Simulation summary

formula & case & theory & remark & result \\
\hline
SiH₂OC(CH₃)(CHC(CH₃)(O))* → SiH₂* + acac* on Mo(321) & acac: acetylacetonate & harmonic transition-state theory on r2SCAN+rVV10//rev-vdW-DF2 & the same calculation in rev-vdW-DF2 missed its lab check on barriers & log₁₀ of the forward rate constant kf (s⁻¹) at 200 °C 5.9; log₁₀ of the forward rate constant kf (s⁻¹) at 300 °C 7.3; log₁₀ of the forward rate constant kf (s⁻¹) at 400 °C 8.3; log10 of the reverse rate constant in s⁻¹ at 300 °C, per site at unit coverages 1.6 \\
elementary step NH₂* + O* → NH* + OH* on Ru(10-11) & - & harmonic transition-state theory on RPBE//rev-vdW-DF2 & the barrier may be too low, as DFT didn't follow the whole path & log10 of the forward rate constant in s⁻¹ at 200 °C, per site at unit coverages 3.6; log10 of the forward rate constant in s⁻¹ at 300 °C, per site at unit coverages 5.2; log10 of the forward rate constant in s⁻¹ at 400 °C, per site at unit coverages 6.3; log10 of the reverse rate constant in s⁻¹ at 300 °C, per site at unit coverages 5.8 \\
H loss from cyclo[C(CCHO)CCHCHCH]* to the surface, giving cyclo[C(CCO)CCHCHCH]* + H*, on Rh(211) & - & harmonic transition-state theory on RPBE//rev-vdW-DF2 & - & log₁₀ of the forward rate constant kf (s⁻¹) at 200 °C 7.0; log₁₀ of the forward rate constant kf (s⁻¹) at 300 °C 8.1; log₁₀ of the forward rate constant kf (s⁻¹) at 400 °C 9.0; log10 of the reverse rate constant in s⁻¹ at 300 °C, per site at unit coverages 4.5 \\
dissociation of adsorbed SiBrCl into adsorbed SiCl and adsorbed Br on the Si-terminated (021) surface of C49-TiSi₂ (indexed with a < c < b) & - & harmonic transition-state theory on RPBE//rev-vdW-DF2 & the surface itself rearranges; no saddle, as the path falls straight to the products & log₁₀ of the forward rate constant kf (s⁻¹) at 200 °C 8.9; log₁₀ of the forward rate constant kf (s⁻¹) at 300 °C 9.5; log₁₀ of the forward rate constant kf (s⁻¹) at 400 °C 10.0; log10 of the reverse rate constant in s⁻¹ at 300 °C, per site at unit coverages 4.0 \\
SiH₃SiH(ads) → SiH₃(ads) + SiH(ads) on Si-terminated t-MoSi₂(112) & - & harmonic transition-state theory on r2SCAN+rVV10//rev-vdW-DF2 & the same calculation in rev-vdW-DF2 missed its lab check on barriers & log₁₀ of the forward rate constant kf (s⁻¹) at 200 °C 5.2; log₁₀ of the forward rate constant kf (s⁻¹) at 300 °C 6.4; log₁₀ of the forward rate constant kf (s⁻¹) at 400 °C 7.3 \\
the reaction CH3C(O)CHCCHCH* + O* → CH3C(O)CHCCHC* + OH* on Ir(111) & - & harmonic transition-state theory on rev-vdW-DF2 & this method missed its lab check on barriers & log10 of the forward rate constant in s⁻¹ at 200 °C, per site at unit coverages 0.9; log10 of the forward rate constant in s⁻¹ at 300 °C, per site at unit coverages 3.1; log10 of the forward rate constant in s⁻¹ at 400 °C, per site at unit coverages 4.6; log10 of the reverse rate constant in s⁻¹ at 300 °C, per site at unit coverages 5.5 \\